Calculated properties

Crystal  System  Method  Remark  Infrared intensity I$_{⊥}$ (per cell, field perpendicular to the surface plane) [km/mol]
low-cristobalite SiO$_{2}$(101) (single-silanol coverage: 4.9 nm⁻²)  band of the Zr-O stretch of OH bonded to Zr (the lower in wavenumber of 2 such; 2 modes per cell) at the reacting site before the step Zr-O-H* + Hf(NMe2)4 → Zr-O-Hf(NMe2)3* + HNMe2 (earlier: ZrCl4 binds at O-H and loses Cl as HCl, then H2O replaces the grafted group's Cl with OH, releasing HCl (three times)), simulation cell of 1.6 nm²  PBEsol  not checked against measurements; less sure, as it couples to atoms that were held  5.0